First-principles data

Ba2PdCuP2 in P-6m2 was studied in PBEsol, where its elastic stiffness constant C33 equals 112.2 GPa, its elastic stiffness constant C44 equals 36.59 GPa, its ν (Hill average) equals 0.285, its longitudinal wave velocity of the polycrystalline aggregate equals 4.429 km s⁻¹, its polycrystalline transverse sound velocity equals 2.428 km s⁻¹ and its Debye temperature derived from elastic moduli equals 282.2 K.

rhombohedral Nb2Zr2Hf3N7 in R3m, #160 was studied in r2SCAN, where its elastic stiffness constant C33 equals 440.8 GPa, its elastic stiffness constant C44 equals 204.6 GPa and its ν (Hill average) equals 0.255.

tetragonal Pt3Nb in I4/mmm, #139 was studied in PBEsol, where its elastic stiffness constant C33 equals 400.0 GPa, its elastic stiffness constant C44 equals 154.3 GPa and its ν (Hill average) equals 0.311.

trigonal Mn4NbTi in P-3m1, #164 was studied in PBEsol, where its elastic stiffness constant C33 equals 382.5 GPa, its elastic stiffness constant C44 equals 68.08 GPa, its highest Γ-point phonon frequency of the simulation cell equals 351.5 cm^-1, its ν (Hill average) equals 0.375, its longitudinal wave velocity of the polycrystalline aggregate equals 6.554 km s⁻¹ and its polycrystalline transverse sound velocity equals 2.927 km s⁻¹.

Within HSE06, tetragonal Ni3Mg in P-4m2, #115 is found to have an elastic stiffness constant C33 of 211.2 GPa, an elastic stiffness constant C44 of 76.99 GPa and a ν (Hill average) of 0.300.

Within PBEsol, tetragonal Al5ZrSc2 in I4/mmm, #139 is found to have an elastic stiffness constant C33 of 189.8 GPa, an elastic stiffness constant C44 of 86.86 GPa, a ν (Hill average) of 0.190, a longitudinal wave velocity of the polycrystalline aggregate of 7.236 km s⁻¹, a polycrystalline transverse sound velocity of 4.479 km s⁻¹ and a Debye temperature derived from elastic moduli of 562.9 K.

Within PBEsol, CaSc2In3 in P4/mmm is found to have an elastic stiffness constant C33 of 67.60 GPa, an elastic stiffness constant C44 of 52.72 GPa and a ν (Hill average) of 0.324.

tetragonal Al2CuSe4 in I-42m, #121 was studied in PBEsol, where its elastic stiffness constant C33 equals 63.53 GPa, its elastic stiffness constant C44 equals 26.56 GPa, its ν (Hill average) equals 0.304, its longitudinal wave velocity of the polycrystalline aggregate equals 3.867 km s⁻¹, its polycrystalline transverse sound velocity equals 2.054 km s⁻¹ and its Debye temperature derived from elastic moduli equals 241.8 K.

Cr4AuGaC2 in P-6m2 was studied in r2SCAN, where its elastic stiffness constant C33 equals 340.9 GPa, its elastic stiffness constant C44 equals 73.73 GPa, its ν (Hill average) equals 0.306, its longitudinal wave velocity of the polycrystalline aggregate equals 6.019 km s⁻¹, its polycrystalline transverse sound velocity equals 3.179 km s⁻¹ and its Debye temperature derived from elastic moduli equals 471.3 K.

Within PBEsol, hexagonal AlCu2Ti in P63/mmc, #194 is found to have an elastic stiffness constant C33 of 280.8 GPa, an elastic stiffness constant C44 of 69.82 GPa, a ν (Hill average) of 0.268, a longitudinal wave velocity of the polycrystalline aggregate of 6.388 km s⁻¹, a polycrystalline transverse sound velocity of 3.598 km s⁻¹ and a Debye temperature derived from elastic moduli of 498.1 K.

Within PBEsol, Nb2Cr3Si in P63/mmc is found to have an elastic stiffness constant C33 of 431.0 GPa, an elastic stiffness constant C44 of 122.9 GPa and a ν (Hill average) of 0.281.

tetragonal AlFeGe in P42/mmc, #131 was studied in HSE06, where its elastic stiffness constant C33 equals 387.4 GPa, its elastic stiffness constant C44 equals 67.28 GPa and its ν (Hill average) equals 0.265.

Within PBEsol, tetragonal ZrCaP in P4/nmm, #129 is found to have an elastic stiffness constant C33 of 133.6 GPa, an elastic stiffness constant C44 of 47.92 GPa, a ν (Hill average) of 0.255, a longitudinal wave velocity of the polycrystalline aggregate of 5.741 km s⁻¹, a polycrystalline transverse sound velocity of 3.295 km s⁻¹ and a Debye temperature derived from elastic moduli of 392.1 K.

BaPdAg2Ga4 in R-3m was studied in PBEsol, where its elastic stiffness constant C33 equals 89.77 GPa, its elastic stiffness constant C44 equals 22.96 GPa, its ν (Hill average) equals 0.360, its longitudinal wave velocity of the polycrystalline aggregate equals 3.498 km s⁻¹, its polycrystalline transverse sound velocity equals 1.635 km s⁻¹ and its Debye temperature derived from elastic moduli equals 201.4 K.

tetragonal ZnTiZr4 in P4/mmm, #123 was studied in PBEsol, where its elastic stiffness constant C33 equals 132.2 GPa, its elastic stiffness constant C44 equals 45.00 GPa, its ν (Hill average) equals 0.353, its longitudinal wave velocity of the polycrystalline aggregate equals 4.703 km s⁻¹, its polycrystalline transverse sound velocity equals 2.239 km s⁻¹ and its Debye temperature derived from elastic moduli equals 276.7 K.

hexagonal GaPt2Y in P63/mmc, #194 was studied in PBEsol, where its elastic stiffness constant C33 equals 209.1 GPa, its elastic stiffness constant C44 equals 55.81 GPa, its ν (Hill average) equals 0.352, its longitudinal wave velocity of the polycrystalline aggregate equals 4.101 km s⁻¹, its polycrystalline transverse sound velocity equals 1.961 km s⁻¹ and its Debye temperature derived from elastic moduli equals 249.4 K.

tetragonal Co2Sc2GeSi in P4mm, #99 was studied in r2SCAN, where its elastic stiffness constant C33 equals 193.6 GPa, its elastic stiffness constant C44 equals 63.60 GPa, its ν (Hill average) equals 0.243, its longitudinal wave velocity of the polycrystalline aggregate equals 6.402 km s⁻¹, its polycrystalline transverse sound velocity equals 3.731 km s⁻¹ and its Debye temperature derived from elastic moduli equals 495.4 K.

Within PBEsol, La3Rh2In3 in P-62m is found to have an elastic stiffness constant C33 of 93.92 GPa, an elastic stiffness constant C44 of 36.62 GPa, a ν (Hill average) of 0.341, a longitudinal wave velocity of the polycrystalline aggregate of 3.693 km s⁻¹, a polycrystalline transverse sound velocity of 1.816 km s⁻¹ and a Debye temperature derived from elastic moduli of 208.5 K.

Within PBEsol, tetragonal Sc2GeO5 in I41/amd, #141 is found to have an elastic stiffness constant C33 of 189.5 GPa, an elastic stiffness constant C44 of 77.36 GPa, a highest Γ-point phonon frequency of the simulation cell of 859.8 cm^-1, a ν (Hill average) of 0.291, a longitudinal wave velocity of the polycrystalline aggregate of 8.274 km s⁻¹ and a polycrystalline transverse sound velocity of 4.490 km s⁻¹.

trigonal NiRuSi in P3m1, #156 was studied in PBEsol, where its elastic stiffness constant C33 equals 402.4 GPa, its elastic stiffness constant C44 equals 79.13 GPa and its ν (Hill average) equals 0.381.

Within rev-vdW-DF2, hexagonal GaPdBa in P63/mmc, #194 is found to have an elastic stiffness constant C33 of 53.95 GPa, an elastic stiffness constant C44 of 10.00 GPa and a ν (Hill average) of 0.409.

tetragonal AgZr4Hf in P4/mmm, #123 was studied in PBEsol, where its elastic stiffness constant C33 equals 141.7 GPa, its elastic stiffness constant C44 equals 57.30 GPa, its ν (Hill average) equals 0.338, its longitudinal wave velocity of the polycrystalline aggregate equals 4.266 km s⁻¹, its polycrystalline transverse sound velocity equals 2.109 km s⁻¹ and its Debye temperature derived from elastic moduli equals 254.9 K.

Within r2SCAN, CaTi2In4 in I4/mmm is found to have an elastic stiffness constant C33 of 121.8 GPa, an elastic stiffness constant C44 of 47.07 GPa, a ν (Hill average) of 0.255, a longitudinal wave velocity of the polycrystalline aggregate of 4.570 km s⁻¹, a polycrystalline transverse sound velocity of 2.620 km s⁻¹ and a Debye temperature derived from elastic moduli of 308.6 K.

Within PBEsol, Au5Ag4Zn in P4/mmm is found to have an elastic stiffness constant C33 of 167.8 GPa, an elastic stiffness constant C44 of 44.41 GPa, a ν (Hill average) of 0.401, a longitudinal wave velocity of the polycrystalline aggregate of 3.542 km s⁻¹, a polycrystalline transverse sound velocity of 1.440 km s⁻¹ and a Debye temperature derived from elastic moduli of 190.7 K.